Within DFT (PBE), Ba1 Cd1 Pt1 (P-6m2) is found to have a c13 of 25.21 GPa, a c33 of 48.70 GPa, a c44 of 17.49 GPa and a Voigt-Reuss-Hill Poisson ratio ν_VRH of 0.397.